DFT results

Calculations on a free-standing (001) slab of tetragonal (P42/nmc) ZrO₂ with 6 cation layers (indices based on a 3.6 × 3.6 × 5.2 Å unit cell, 2×1 in-plane supercell, no adsorbates) with r2SCAN+rVV10 (remark: not checked against measurements; the k-mesh can miss a band edge) yield a χ (bulk CBM, two-surface average) of 3.54 eV.

With one-shot HSE06 on r2SCAN+rVV10 orbitals and geometries, we obtain for an unsupported 6-cation-layer HfO₂ (001) slab cleaved from the monoclinic P21/c phase (O → NH substitution, 1 per 26 Å² on each side) (remark: not checked against measurements; sensitive to the arrangement of H; the k-mesh can miss a band edge) a χ (bulk CBM, two-surface average) of 1.74 eV.

Calculations on a free-standing (110) slab of tetragonal (P42/nmc) Hf₀.₅Zr₀.₅O₂ with 6 cation layers (Miller indices referred to a 3.6 × 3.6 × 5.2 Å cell, alternating Hf and Zr planes, 1 O replaced by NH per 26 Å² cell on each surface) with r2SCAN+rVV10 (remark: not checked against measurements; it may have no barrier to the lower form; sensitive to the arrangement of H; only metastable; the k-mesh can miss a band edge) yield a χ (bulk CBM, two-surface average) of 2.21 eV.

With one-shot HSE06 on r2SCAN+rVV10 orbitals and geometries, we obtain for a free-standing brookite TiO₂(001) slab with 3 cation layers (9.2 x 5.4 x 5.1 Å reference cell for hkl, uncovered surfaces) (remark: not checked against measurements; it may have no barrier to the lower form; one-shot gaps come out too wide in this compound; only metastable; the k-mesh can miss a band edge) an electron affinity averaged over both surfaces of 3.72 eV and a calculated band gap (counting any surface states) of 3.89 eV.